- Co8N (space group Fm-3m): DFT (r2SCAN) log moment slope with log volume 0.57, hydrostatic bulk modulus 226 GPa
- BaAuN (space group C2/m): r2SCAN+rVV10 resistivity times mean free path along worst axis 282 ×10⁻¹⁶ Ω m²
- In3PTe3 (space group Pmn2_1): r2SCAN+rVV10 elastic constant (C11) 71.7 GPa, elastic constant (C12) 11.8 GPa, elastic constant (C13) 26.4 GPa, elastic constant (C22) 60.3 GPa, elastic constant (C23) 26.3 GPa, elastic constant (C33) 50.6 GPa
- Tl2UBr5Cl (space group I4mm): hybrid DFT (HSE06) calculated least direct gap 3.10 eV
- LaRuZn4 (space group Pmma): DFT (r2SCAN) colour CIELAB (L*) 75, colour CIELAB (a*) 3, colour CIELAB (b*) 1, colour CIELAB (C*) 3
- NaLiTlBr3 (space group P2_1/m): r2SCAN+rVV10 shifted to the HSE06 gap refractive index at long wavelengths 1.87, electronic permittivity 3.50, refractive index at 589 nm 1.92, birefringence at long wavelengths 0.047, birefringence at 589 nm 0.056, Abbe number 23
- KPaTe2 (space group R-3m): r2SCAN+rVV10 field gradient Vzz (K) -0.94 ×10²¹ V/m², field gradient's asymmetry (K) 0.10, quadrupole coupling size (K) 1.38 MHz, highest NQR line (K) 0.689 MHz, field gradient Vzz (Te) -1.48 ×10²¹ V/m², field gradient's asymmetry (Te) 0.41
- Y2Cu3Ga6 (space group P-62m): DFT (r2SCAN) colour CIELAB (L*) 77, colour CIELAB (a*) 1, colour CIELAB (b*) -1, colour CIELAB (C*) 1